formula, symmetry, method, spectral width of the hyperbolic regime [eV], "mean ε2 over 800–2500 nm (interband only, no Drude term)"
Mg12Ag6Al, #148, r2SCAN, 0.00, 50
ordered Ga0.2Al0.8, #166, r2SCAN, 0.00, 62
Sr3AuGa3Ge2, #189, r2SCAN, 0.00, 27
Ca2NiIrN2, #136, r2SCAN, 0.22, 15
Sc2Ru5GaB2, P4/mbm, r2SCAN, 0.00, 41
Y2Ir4AlSi3, P-4m2, r2SCAN, 0.00, 29
YRh2Sn, #139, r2SCAN, 0.11, 18
Pt4In, I4/m, r2SCAN, 0.00, 48